DFT results

With PBEsol, we obtain for the (010) surface plane of SnS (tin monosulfide) (Pnma) (d$_{slab}$ = 4.0 Å) a surface energy per unit area of 0.34 J m-2.
Calculations on an ordered Hf$_{0.5}$Zr$_{0.5}$O$_2$(010) slab (P2$_1$/m) (d$_{slab}$ = 3.6 Å) with SevenNet-l3i5 (machine-learned potential) yield a surface energy per unit area of 0.81 J m-2.